DFT results

According to DFT (r2SCAN), YScInN3 (Imm2, no. 44) has a relative energy vs. the C2/m ordering with 71% heteroatomic pairs of -13.65 meV/atom.